Cs₂La₂AsS₂ (R-3m) was studied in optB86b-vdW, where its volume equals 37.7 Å³/atom.
Within DFT (r2SCAN), BiMg₂VO₆ (Pnma) is found to have a bulk modulus of 87 GPa.
Ga₄Ge₃O₁₂ (C2/m) (carriers: electrons) was studied in HSE06 with spin-orbit coupling where it matters, over all directions, where its mean electron mass equals 0.28 m_e.
P replacing S in LiZn₃InS₅ (P1) was studied in the study of a defect (r2SCAN+rVV10, against HSE06's band edges, with one trapped carrier's self-interaction removed), where its defect's formation energy in mid-gap, under the growth that favours it equals 0.34 eV.